DFT results

compound & system & functional & remark & initial-state O 1s binding energy relative to the average for oxygen in the defect-free film [eV] & initial-state chemical shift of the O 1s XPS binding energy from the same atom's defect-free value [eV] \\
\hline
amorphous InGaZnO4 & O atom (bonded to 1 In, 1 Ga and 2 Zn; 3.13 Å from the defect) at an O vacancy holding two H (charge +2; as one H on metal and a hydroxyl; the missing O was bonded to 1 In, 1 Ga and 1 Zn; nearest metals Ga at 1.8 Å, In at 2.4 Å, Zn at 2.5 Å, Zn at 3.0 Å and Ga at 3.6 Å) & r2SCAN & not checked against measurements; a learned potential made the glass; without the cell's charged background, about 0.2 eV higher per unit of positive charge; with the core hole its sign may differ & 0.03 & 0.12 \\